First-principles data

At the LDA level, TaRu3Ge2 (P4/mmm) shows a near-Fermi-level density of states (DOS, window half-width ≈ 0.2 eV) of 0.571 states/eV per atom. According to HSE06, SrAuP (P-6m2) has a near-Fermi-level density of states (DOS, window half-width ≈ 0.2 eV) of 0.153 states/eV per atom and a Fermi velocity averaged over the Fermi surface of 4.538 10⁵ m/s. At the OFR2 level, La6IrSn2 (P-62m) shows a near-Fermi-level density of states (DOS, window half-width ≈ 0.2 eV) of 1.393 states/eV per atom. At the r²SCAN level, AgCu9 (Cmmm) shows a near-Fermi-level density of states (DOS, window half-width ≈ 0.2 eV) of 0.288 states/eV per atom. According to r2SCAN+SOC, the (001) surface of Nb10Mo (C2/m) (6.2 Å thin film) has a near-Fermi-level density of states (DOS, window half-width ≈ 0.2 eV) of 1.078 states/eV per atom. According to HSE06, the (10-10) surface of Ti3Ir2Zn3 (P-62m) (12.0 Å thin film) has a near-Fermi-level density of states (DOS, window half-width ≈ 0.2 eV) of 0.478 states/eV per atom. According to HISS, the (110) surface of Ta3Nb4Mn (P4/mmm) (4.5 Å film) (remark: doubtful: the cells may be in different spin or electronic states, so their differences needn't come from the stated change) has a near-Fermi-level density of states (DOS, window half-width ≈ 0.2 eV) of 0.666 states/eV per atom. At the PBEsol level, the (100) surface of Ti2W2CN (I-4m2) (8.4 Å film) shows a near-Fermi-level density of states (DOS, window half-width ≈ 0.2 eV) of 0.781 states/eV per atom. According to HSE06, the (100) surface of La2NiAl4Ge2 (I4/mmm) (6.3 Å film) has a near-Fermi-level density of states (DOS, window half-width ≈ 0.2 eV) of 0.316 states/eV per atom. According to PBEsol, a film with its surfaces parallel to the (110) planes of SrZrPt2 (roughly 10 angstroms thick, using the ordered phase's crystallographic axes, outermost strontium atoms replaced by lanthanum) has a near-Fermi-level density of states (DOS, window half-width ≈ 0.2 eV) of 0.570 states/eV per atom. At the HSE06 level, the (001) surface of La4RuAu (C2/c) (12.2 Å thin film) shows a near-Fermi-level density of states (DOS, window half-width ≈ 0.2 eV) of 0.807 states/eV per atom. At the BEEF-vdW level, a (100) film of Y2Mo2Ge2C (about 9 Å thick (on the ordered crystal's own axes), with Nb for the outermost Mo) shows a near-Fermi-level density of states (DOS, window half-width ≈ 0.2 eV) of 0.645 states/eV per atom. At the PBEsol level, a film with its surfaces parallel to the (100) planes of CaZn2GaAl (film thickness ca. 10 Å, Miller indices {100} in the underlying tetragonal lattice, Sn substitution at the outermost Al positions) shows a near-Fermi-level density of states (DOS, window half-width ≈ 0.2 eV) of 0.407 states/eV per atom. According to HISS, Au5Ag2Cu (I4/mmm) (remark: doubtful) has a near-Fermi-level density of states (DOS, window half-width ≈ 0.2 eV) of 0.190 states/eV per atom. According to PBEsol, the (110) surface of VNbO4 (C2/m) (3.7 Å thin film) has a near-Fermi-level density of states (DOS, window half-width ≈ 0.2 eV) of 0.419 states/eV per atom, an electron spin polarization in an energy window around E_F of 100 % and a maximum local spin moment of 1.378 μ_B. At the OFR2 level, Ta2NbWC2 (P3m1) shows a near-Fermi-level density of states (DOS, window half-width ≈ 0.2 eV) of 0.326 states/eV per atom. At the r2SCAN+rVV10 level, the (110) surface of Ni3InAl2 (P4/mmm) (4.1 Å thin film) shows a near-Fermi-level density of states (DOS, window half-width ≈ 0.2 eV) of 0.749 states/eV per atom. According to r2SCAN+rVV10, the (001) surface of TiVSi4 (C2/m) (7.1 Å thin film) has a near-Fermi-level density of states (DOS, window half-width ≈ 0.2 eV) of 0.358 states/eV per atom. According to HSEsol, the (110) surface of La2Ni2Au (Cmmm) (11.3 Å film) has a near-Fermi-level density of states (DOS, window half-width ≈ 0.2 eV) of 0.648 states/eV per atom. According to PBEsol, a film with its surfaces parallel to the (11-20) planes of Ni2AgIn2 (thickness ≈ 9 Å, Pd substituted for the outermost Ag) (remark: doubtful) has a near-Fermi-level density of states (DOS, window half-width ≈ 0.2 eV) of 0.542 states/eV per atom. According to r²SCAN, Sc2Sb (P4/nmm) has a near-Fermi-level density of states (DOS, window half-width ≈ 0.2 eV) of 0.850 states/eV per atom. At the r²SCAN level, the (100) surface of WCrB (Immm) (7.6 Å thin film) shows a near-Fermi-level density of states (DOS, window half-width ≈ 0.2 eV) of 0.685 states/eV per atom. According to HSE06, a film with its surfaces parallel to the (100) planes of HfTiC2 (roughly 10 Å in thickness, a {110} face of the cubic parent, outermost titanium substituted with chromium) has a near-Fermi-level density of states (DOS, window half-width ≈ 0.2 eV) of 0.149 states/eV per atom, an electron spin polarization in an energy window around E_F of 54.06 % and a maximum local spin moment of 2.397 μ_B. According to BEEF-vdW, the (10-10) surface of Sc3AgIn2 (P-3m1) (4.3 Å thin film) has a near-Fermi-level density of states (DOS, window half-width ≈ 0.2 eV) of 1.315 states/eV per atom. At the TM level, a (010) film of SrCaGa2 (about 8 Å thick (on the ordered crystal's own axes), with Ba for the outermost Ca) shows a near-Fermi-level density of states (DOS, window half-width ≈ 0.2 eV) of 0.844 states/eV per atom. At the r²SCAN level, TiPd4Al3 (R-3m) shows a near-Fermi-level density of states (DOS, window half-width ≈ 0.2 eV) of 0.476 states/eV per atom. According to vdW-DF2, a film with its surfaces parallel to the (101) planes of NbIr (thickness ≈ 9 Å, Mn substituted for the outermost Nb) has a near-Fermi-level density of states (DOS, window half-width ≈ 0.2 eV) of 0.866 states/eV per atom, an electron spin polarization in an energy window around E_F of -7.42 % and a maximum local spin moment of 3.704 μ_B. According to r²SCAN, the (101) surface of Zr4CuGa (P4/mcc) (8.1 Å thin film) has a near-Fermi-level density of states (DOS, window half-width ≈ 0.2 eV) of 1.000 states/eV per atom. At the HISS level, the (001) surface of CaGa2Sn (Pnma) (11.3 Å thin film) (remark: doubtful) shows a near-Fermi-level density of states (DOS, window half-width ≈ 0.2 eV) of 0.330 states/eV per atom. At the r2SCAN+SOC level, the (110) surface of L21 HfPd2Sn (11.5 Å thin film) shows a near-Fermi-level density of states (DOS, window half-width ≈ 0.2 eV) of 0.565 states/eV per atom. At the LDA level, Ni7GaAs2 (I4/mmm) shows a near-Fermi-level density of states (DOS, window half-width ≈ 0.2 eV) of 0.490 states/eV per atom. According to PBEsol, the (100) surface of LaAg2Sn2 (I4/mmm) (4.5 Å film) (remark: doubtful) has a near-Fermi-level density of states (DOS, window half-width ≈ 0.2 eV) of 0.356 states/eV per atom.